Simulation summary

[r2SCAN+rVV10] Hg3Sb2As4 in C2/c, #15, (10-1) slab: workfunction = 4.3 eV
[r2SCAN meta-GGA] Hf2AcN3 in P-3m1, #164, neutral N vacancy: total magnetic moment change ΔM upon vacancy formation = 0.00 μ_B
[RPBE] GaPd2Y in Pnma, #62, (101) slab: ΔE_ads of undissociated H2S at the RPBE level = -0.53 eV
[HSE06 hybrid DFT] Sc15PdZn8O32 in C2/m, #12 (remark: the magnetic order is undecided): largest local moment = 0.55 μ_B, J_s = 0.02 T
[r2SCAN meta-GGA] D03 Ta3W in Fm-3m, dilute As solute: enthalpy of solution of As = -0.44 eV, solution energy of As referenced to its chemical potential at saturation = 1.13 eV, change in crystal volume on incorporating a single arsenic impurity = -2.6 Å³
[r2SCAN meta-GGA] hexagonal GaInO3 in P63/mmc, #194: shear modulus G = 83 GPa, Young's modulus = 219 GPa
[r2SCAN meta-GGA] SnScRbO4 in Pm, #6: compression modulus = 72 GPa
[r2SCAN meta-GGA] Sc2Mn2O7 in Fd-3m, #227, (110) slab: ionization energy = 6.2 eV
[r2SCAN+rVV10] LiAgTiF6 in P-31c: shear modulus G = 16 GPa, Young's modulus = 42 GPa
[r2SCAN meta-GGA] Ca2Rh2As in Fdd2: density = 5.77 g/cm³, energy above the convex hull of competing phases = 42 meV/atom, cohesive energy = 4.41 eV per atom, electronic DOS g(E_F) = 0.32 per eV per atom
[r2SCAN+rVV10] V2TiO4 in Fd-3m, #227: net magnetic moment μ = 0.0 Bohr magnetons per atom
[r2SCAN meta-GGA] Rh3SnB in I4/mcm: shear modulus G = 65 GPa, Young's modulus = 177 GPa
[r2SCAN meta-GGA] Al3Au2CuEr3 in P-62m, #189: shear modulus G = 49 GPa, Young's modulus = 128 GPa
[HSE06 hybrid DFT] IrIn7Ag8Te8Se8 in C2, #5: computed direct gap E_g^dir = 0.71 eV
[r2SCAN+rVV10, against HSE06's band edges] carbon subsulfide (C3S2) in Cmce, #64, B substituting for C: ionisation energy of the defect's deepest level with respect to the closer band edge = 1.13 eV, E_C − E_D = 2.10 eV, E_A − E_V of the dopant = 1.31 eV
[r2SCAN+rVV10] ScGe in Cmcm: density = 5.17 g/cm³, energy above the convex hull of competing phases = -42 meV/atom, cohesive energy = 5.06 eV per atom, electronic DOS g(E_F) = 0.47 per eV per atom
[GW (G0W0@r2SCAN)] Li2MgSiO4 in Pc: computed E_gap = 8.6 eV
[HSE06 hybrid DFT] AlInSrTe4 in P4/nbm, #125: computed E_gap = 1.5 eV
[r2SCAN meta-GGA] Ga2CoGd in Cmmm, #65: shear modulus G = 48 GPa, Young's modulus = 123 GPa
[RPBE] BeIr in Pm-3m, #221 (remark: −0.63 eV on another face): energy of adsorption of NH2 (GGA-RPBE) = -0.14 eV
[r2SCAN meta-GGA] RuMnAs in P-62m, #189: shear modulus G = 74 GPa, Young's modulus = 195 GPa
[r2SCAN+rVV10] TaYbBa2O6 in Fm-3m, #225 (remark: the magnetic order is undecided): net magnetic moment μ = 0.1 Bohr magnetons per atom
[r2SCAN meta-GGA] Al2Ni5Fe in P4/mmm, #123: volume = 11 Å3/atom
[r2SCAN+rVV10] Ag2Te2Se in R-3m, #166, (101) slab: workfunction = 4.8 eV